DFT results

crystal & symmetry & system & theory & result \\
\hline
4H-carborundum & - & $\mathrm{B_{Si}}$–$\mathrm{H_{i}}$ pair & HSE06 & E$_{bind}$ (energy cost of separating the pair) for E$_{F}$ at the VBM 2.01 eV; E$_{bind}$ (energy cost of separating the pair) for E$_{F}$ at midgap 2.30 eV; E$_{bind}$ (energy cost of separating the pair) for E$_{F}$ at the CBM -0.42 eV; E$_{bind}$ (energy cost of separating the pair) for neutral defects 4.34 eV \\
BeZnSe$_{2}$(001) surface & #115 & terminated by half a layer of Zn, with Se beneath & r²SCAN & outward displacement of the outermost Zn atoms relative to the slab centre -1.09 Å \\
AlAgTeS(110) surface & #9 & Te-terminated, with Al beneath, from the bulk band edges & HSE06 & E$_{vac}$ − E$_{VBM}$ 6.11 eV \\
Sr2AlGeP & P21/m & (100) surface, ending in SrP over Sr, from the bulk band edges & HSE06 & CBM depth below vacuum 2.53 eV \\